DFT results

* Nb4W3Mo4 (space group C2/m): PET-OMAD-S (machine-learned potential) shear modulus (Hill average) 77.68 GPa, Young's modulus (Hill average) 209.2 GPa, Poisson's ratio (Hill average) 0.347, longitudinal speed of sound in a polycrystal 5.205 km/s, transverse speed of sound in a polycrystal 2.521 km/s, elastic Debye temperature 333.7 K
* B20 RuGe (space group P213), Cl substituting for Ge, 25% Cl: HSE06 calculated gap between filled and empty levels 0.000 eV, net spin moment of the cell 0.999 μB, largest spin moment on one atom 0.322 μB
* SrNi4O8 (space group R-3m, No. 166), Ir incorporated on the Ni sublattice (site 1 of 2), 1 in 8: vdW-DF2 density of states within about 0.4 eV of the Fermi level 0.557 states/eV per atom, spin polarisation near the Fermi level 42.07 %, net spin moment of the cell 2.748 μB, largest spin moment on one atom 1.128 μB
* cubic antiperovskite Sr3NBi, Si incorporated on the N sublattice, 1 in 7: r2SCAN (remark: doubtful) net spin moment of the cell 0.185 μB, largest spin moment on one atom 0.069 μB
* Pt3Cu7 (space group P-1, No. 2): r2SCAN density of states within about 0.4 eV of the Fermi level 0.449 states/eV per atom
* LaYSc2O6 (space group Pmn21), (110) surface, 9.3 Å film: HISS+SOC calculated smallest direct gap 5.085 eV
* ZrMnPt2, thin (100)-oriented layer, about 8 Å thick: r2SCAN density of states within about 0.2 eV of the Fermi level 0.540 states/eV per atom, spin polarisation near the Fermi level -22.77 %, largest spin moment on one atom 4.390 μB
* TiTa5Al2C4 (space group P-3m1), Zr substituting for Ta (site 2 of 3), 1 in 20: r²SCAN+SOC (remark: doubtful: it includes the strain energy of another functional's geometry) substitution energy -0.26 eV
* Au2Al, thin (110)-oriented layer, about 8 Å thick, with In for the outermost Al: PBEsol calculated band gap 0.00 eV
* Ba4In2O (space group I41/amd, No. 141): r2SCAN lattice constant a 5.515 Å, lattice constant c 30.79 Å, density 5.640 g/cm³, mean distance to the nearest neighbour 2.961 Å, shortest distance between two atoms 2.677 Å
* Ta2Nb2TiC5 (space group R3m, No. 160): HSE06 density of states within about 0.4 eV of the Fermi level 0.266 states/eV per atom
* Zr2WVC4 (space group R3m), (11-20) surface, 6.3 Å film: HSE06 work function 3.55 eV
* InGeI3 (space group Cmcm, No. 63), neutral In monovacancy, 30-atom cell, from the pure elements: AM05 (remark: doubtful: it includes the strain energy of another functional's geometry) defect formation energy 1.11 eV
* Ba2AgAu4Sb3 (space group C222, No. 21), Pt incorporated on the Au sublattice (site 3 of 3), 1 in 12: HSE06 density of states within about 0.4 eV of the Fermi level 0.245 states/eV per atom
* Mg2SiO4 (space group Cmc21), Ta substituting for Mg (4-fold site), 1 in 12: r2SCAN substitution energy 5.05 eV
* ordered In0.5Al0.5Cl3, S incorporated on the Cl sublattice in a sheet, 1 in 24: r2SCAN net spin moment of the cell 1 μB, largest spin moment on one atom 0.667 μB
* SrRh6Ge3Si (space group P-6m2, No. 187), neutral Ge monovacancy, 33-atom cell, from the pure elements: PBEsol defect formation energy 3.76 eV
* ordered CdS0.5Te0.5(010) slab (space group Pmc21, No. 26), 7.5 Å film: r2SCAN ionization energy 5.42 eV
* BeZn3Te4 (space group P3m1, No. 156): HSE06 calculated widest gap near the Fermi level 2.533 eV, calculated gap between filled and empty levels 2.533 eV
* V6GeAs (space group Pm-3, No. 200): MS2 (remark: doubtful: it includes the strain energy of another functional's geometry) energy of mixing from V3Ge and V3As in the Pm-3n structure -4.504 meV/atom
* ordered In0.2Ga0.2Al0.6Sb(010) slab (space group Imm2, No. 44), 8.8 Å film: LDA (remark: doubtful: it includes the strain energy of another functional's geometry) surface energy 0.65 J/m2
* HfPd4In3 (space group I4/mmm), (100) surface, 9.3 Å film: HSE06 calculated band gap 0.00 eV
* Mg2In6Ga (space group Immm, No. 71): r2SCAN (remark: doubtful: the cell and its end members may not have kept one structure) energy of mixing from Mg8Ga and In8Ga in the I4/mmm structure -40.24 meV/atom
* rock-salt cadmium monosulfide, Cr incorporated on the Cd sublattice, 1 in 27: PBEsol (remark: doubtful: the moment doesn't fit the electron count, so bands are partly filled on this k-mesh) net spin moment of the cell 3.071 μB, largest spin moment on one atom 2.885 μB